Within PET-OMat-S (machine-learned potential), FePt2Ni3 (P4/mmm) (+2% biaxial strain in the (001) plane, other dimensions held) is found to have an energy relative to the unstrained cell of 13.28 meV/atom and a mean in-plane stress, positive in tension of 7.878 GPa.
Sn4S5Se3 (Cm) (Cm order with 33% unlike pairs) was studied in r²SCAN+D3(BJ) (remark: doubtful: it includes the strain energy of another functional's geometry), where its formation energy equals -0.53 eV/atom.